Calculations on the (001) Ca<sub>3</sub>RhCu surface [Pmmn] (19.4 Å film) with HSE06 (remark: doubtful: it includes the strain energy of another functional's geometry) yield a specific surface energy of 0.54 J m-2. With EAM (force field), we obtain for NiAu<sub>6</sub>Cu<sub>5</sub> [Immm] (remark: without LO-TO splitting) a highest-frequency Γ mode without LO–TO splitting of 199 cm⁻¹. With SevenNet-l3i5 (machine-learned potential), we obtain for Ni<sub>3</sub>Si<sub>4</sub> [R-3m] a formation energy per atom of -0.42 eV/atom. Calculations on the (11-20) TiBiSe<sub>2</sub> surface [P-6m2] (3.5 Å film) with PBEsol (remark: doubtful) yield a net magnetization of 0.11 μB/atom. With r2SCAN, we obtain for a neutral vacancy on the cadmium sublattice in CdZn<sub>3</sub>Se<sub>2</sub>Te<sub>2</sub> [Amm2] (32-atom cell) a total spin moment per cell of 0.000 μ_B and a largest local magnetic moment (spin contribution) of 0.000 μ_B. With EAM (force field), we obtain for TiAuAl [P-6m2] (remark: doubtful: it relaxed to a cell whose proportions differ from the given one's by over 8%; without LO-TO splitting) a highest-frequency Γ mode without LO–TO splitting of 243 cm⁻¹. With HSE06, we obtain for La2Y2BiSb [Imma] a bulk elastic modulus of 58 GPa. Calculations on the (11-20) ZnBi<sub>2</sub>O<sub>6</sub> surface [P-31m] (8.2 Å film) with r2SCAN yield an IP of 7.99 eV. With HISS, we obtain for the (010) Ga<sub>3</sub>NPSb surface [Cm] (7.5 Å film) an E<sub>vac</sub> − E<sub>CBM</sub> of 3.39 eV. With r2SCAN+rVV10, we obtain for Nb substituting for Ta in TaFeGe [P63mc] (1 in 12) (remark: doubtful: it includes the strain energy of another functional's geometry) a substitution energy of -0.22 eV. With PBEsol, we obtain for cadmium-site indium in stannite-type Cu<sub>2</sub>CdGeTe<sub>4</sub> (1 in 5) (remark: doubtful) a substitution energy of 0.25 eV. With r2SCAN, we obtain for Ga<sub>7</sub>Al<sub>7</sub>O<sub>13</sub>F [R3] a lattice constant a of 7.426 Å and a c of 18.69 Å. Calculations on lithium-site bismuth in LiLa<sub>2</sub>FeO<sub>6</sub> [R-3] (1 in 4) with r2SCAN (remark: not the ground state) yield a theoretical widest gap in the density of states around E<sub>F</sub> of 0.777 eV and a theoretical highest occupied to lowest unoccupied eigenvalue gap of 0.000 eV. Calculations on K<sub>2</sub>Cd<sub>2</sub>F<sub>2</sub>Br<sub>3</sub>Cl [Pm] with PBEsol+D3 (remark: doubtful: it includes the strain energy of another functional's geometry) yield a formation energy per atom of -1.88 eV/atom. With rSCAN, we obtain for Ga<sub>2</sub>PbBr<sub>6</sub> [R3] a theoretical widest gap in the density of states around E<sub>F</sub> of 2.889 eV and a theoretical highest occupied to lowest unoccupied eigenvalue gap of 2.889 eV. With r2SCAN+D3(BJ), we obtain for a sheet of Zr2TiS3Se3 [Cm] (2 layers) an E<sub>vac</sub> − E<sub>CBM</sub> of 5.53 eV. With HSE06, we obtain for a neutral native cadmium interstitial in CsCd<sub>4</sub>P<sub>3</sub> [P4/mmm] (32-atom cell) a theoretical widest gap in the density of states around E<sub>F</sub> of 0.625 eV and a theoretical highest occupied to lowest unoccupied eigenvalue gap of 0.000 eV. Calculations on nitrogen-site arsenic (site 1 of 3) in Ba<sub>5</sub>CrN<sub>5</sub> [C2/m] (1 in 20) with WC (remark: doubtful: it includes the strain energy of another functional's geometry) yield a substitution energy of 0.56 eV. Calculations on the (100) AgPb<sub>2</sub>ClBr<sub>4</sub> surface [C2/m] (11.9 Å film) with r2SCAN yield a specific surface energy of 0.31 J m-2. With PET-OMat-S (machine-learned potential), we obtain for a neutral vacancy on the strontium sublattice (14-fold site) in Sr<sub>3</sub>Ga<sub>8</sub> [P-1] (44-atom cell, Ga-rich) a defect formation energy of 0.97 eV. With HSE06, we obtain for tellurium-site antimony in CaScCuS<sub>2</sub>Te [Cmcm] (1 in 6) a theoretical highest occupied to lowest unoccupied eigenvalue gap of 0.000 eV. With HSE06, we obtain for Cs3Rb3Bi2 [P3m1] (remark: doubtful) a theoretical VBM–CBM gap of 0.35 eV. Calculations on CSi<sub>3</sub> [P-4m2] with r2SCAN yield a theoretical VBM–CBM gap of 0.22 eV. With MVS, we obtain for Al<sub>5</sub>GaP<sub>4</sub>As<sub>2</sub> [Cm] a hole effective mass m<sub>h</sub>* harmonically averaged over directions of 0.331 m₀.